First-principles data

amorphous Si0.8Hf0.2O2 on InGaAs2 by r²SCAN with hybrid band edges (remark: a learned potential made the glass; this method failed its lab check) → electron barrier 4.551 eV, hole barrier 3.884 eV
Ag(001)/Pd-terminated PdCoO2(0001) stack by r²SCAN+rVV10 → work of separation 3.17 J/m², work of adhesion (at most twice the metal's surface energy) 2.59 J/m², contact angle 0 degrees, spacing 2.17 Å
β-Al1.5In0.25Ga0.25O3/β-(Al0.75Ga0.25)2O3 heterojunction, pseudomorphic on β-(Al0.75Ga0.25)2O3(−201) by a dielectric-dependent hybrid+SOC → electron barrier from the first layer into the second 0.315 eV, calculated first layer's gap 6.411 eV, calculated second layer's gap 7.043 eV
Ru(0001)/Ta3N5(011) stack by r²SCAN+rVV10 with HSE06 band edges → electron barrier 0.38 eV
Os(10-10)/single-layer WS2 junction by r²SCAN+rVV10 with HSE06 band edges (remark: this method failed a lab check: a barrier's change between two contacts, against spectra) → electron barrier 0.892 eV, hole barrier 1.174 eV
Ag(110)/single-layer ZrSe2 junction by r²SCAN+rVV10 → unrelaxed work of separation 0.895 J/m², spacing 2.373 Å, work function of the contact 4.154 eV, change of vacuum level on adding the sheet 0.879 eV
La2BiO2(103) (I4/mmm) grown on TbPO4(110) (I41/amd) by r²SCAN+rVV10 → shortest distance across 2.23 Å, interface dipole -0.73 eV
SrRuO3(010) (Pnma) grown on TiO2(112) (I41/amd) by r²SCAN+rVV10 → shortest distance across 1.95 Å, interface dipole -0.74 eV
AgCoO2(0001) (P63/mmc) grown on MoS2(0001) (R3m) by r²SCAN+rVV10 with HSE06 band edges → valence offset (film less substrate) -0.32 eV, conduction offset (film less substrate) 1.07 eV
a-B0.7Sc0.3O0.91N0.39 on 4H-SiC by dielectric-dependent PBE0 (remark: a learned potential made the glass) → calculated insulator gap 6.175 eV
CaO(100) (Fm-3m) grown on Cu2ZnGeS4(001) (I-42m) by r²SCAN+rVV10 → work of separation 0.77 J/m², shortest distance across 1.98 Å, interface dipole -1.68 eV
CaMnO3(001) (Pnma) grown on AlP(110) (F-43m) by r²SCAN+rVV10 → work of separation 2.04 J/m², shortest distance across 1.76 Å, interface dipole -0.61 eV